PBEsol on HSE06 geometries run on diamond cubic silicon, defect pair of a platinum substitutional and a sulfur substitutional (Pt(Si)–S(Si)), defect charge 0, total spin 1, approximate point group C3v (remark: the ground state is unsure; a mean over unlike nuclei or directions; not a gapped ground state in this method; sensitive to the k-mesh) finished: combined contribution of all platinum atoms to the net spin magnetisation = 0.23 electrons, combined contribution of all sulfur atoms to the net spin magnetisation = 0.05 electrons, combined contribution of all silicon atoms to the net spin magnetisation = 1.72 electrons